DFT results

Gd2Be2O5 in C2/c, interstitial H
functional: r2SCAN meta-GGA
change in the cell's net magnetic moment due to a single hydrogen interstitial: 1 μ_B